DFT results

| crystal | system | functional | remark | result |
|---|---|---|---|---|
| corundum-type titanium(III) oxide | - | r2SCAN+rVV10 | doubtful: the average over energy may be far from the value at the Fermi level itself, and can even change the other way | density of electronic states g(E) within roughly 0.4 eV on either side of the Fermi level 0.529 states/eV per atom |
| B1 scandium monosulfide | Gd-for-Sc substitution, 1 of 16 replaced | TM | - | density of electronic states g(E) within roughly 0.4 eV on either side of the Fermi level 0.529 states/eV per atom; spin polarization P close to the Fermi level -3.99 %; total magnetic moment per cell 6.61 μ_B; maximum local spin moment 6.695 μ_B |